| Formula | Space group | Method | Bulk modulus [GPa] | experiment |
|---|---|---|---|---|
| InTe | Fm-3m | r²SCAN | 46 | bulk modulus = 69.7 GPa (6-coordinate) |